Within r2SCAN + spin-orbit coupling, BaNi2Ir (R-3m) is found to have a m_orb(Ni) for M ∥ c of 0.011 μ_B, a m_orb(Ir) for M ∥ c of 0.035 μ_B and a m_L(Ir) with spins along the a direction of 0.165 μ_B. Ta2VMn (P4/mmm) was studied in r2SCAN + spin-orbit coupling, where its m_orb(V) for M ∥ c equals -0.088 μ_B and its m_L(V) with spins along the a direction equals -0.079 μ_B. CuMnSnSe4 (Imma) was studied in r2SCAN + spin-orbit coupling, where its m_orb(Mn) for M ∥ c equals 0.022 μ_B and its m_L(Mn) with spins along the a direction equals 0.015 μ_B. Within r2SCAN + spin-orbit coupling, BaCrWO6 (C2) is found to have a m_L(Cr) with the spin axis along [1 0 0.07] of -0.030 μ_B, a m_L(W) with the spin axis along [1 0 0.07] of -0.004 μ_B, a m_L(Cr) with the spin axis along [−0.04 0 1] of -0.017 μ_B and a m_L(W) with the spin axis along [−0.04 0 1] of -0.007 μ_B.